| Formula | Space group | Theory | Calculated E_g [eV] |
|---|---|---|---|
| ordered Cs₀.₅K₀.₅ScI₃ | #174 | hybrid DFT (HSE06) | 0.00 |
| Nb2CBr2 | P-3m1 | rev-vdW-DF2 | 0.00 |
| ordered Ba₀.₅Ca₀.₅ZrO₃ | #155 | DFT (r2SCAN) | 4.17 |
| ZnSi₂S₅ | #21 | GW (G₀W₀@r2SCAN) | 4.49 |
| Ac3NS3 | Pmmn | hybrid DFT (HSE06) | 2.33 |
| PbIF | #62 | DD-r2SCANH with spin-orbit coupling | 3.39 |
| Cs₂MnS₂ | #72 | hybrid DFT (HSE06) | 3.54 |
| TlMgPS₄ | #82 | hybrid DFT (HSE06) | 2.94 |
| NaScS₂ | #166 | hybrid DFT (HSE06) | 2.71 |
| FeAl₃O₆ | #33 | r2SCAN+U | 3.01 |
| MoCl₃ | #221 | r2SCAN+U+rVV10 | 1.90 |
| AgCrF₅ | #47 | r2SCAN+U | 0.00 |